Computed values

zinc blende aluminum antimonide (uniaxial [110] strain of +1.6%, laterally clamped) was studied in DFT-PBE, where its average nearest-neighbor distance equals 2.701 Å, its shortest bond length from Sb to its first coordination sphere equals 2.701 Å and its longest Sb–neighbour distance in the first coordination sphere equals 2.714 Å. Within DFT-PBE, CuO (cupric oxide) (Fm-3m) is found to have a bulk modulus K of 178 GPa.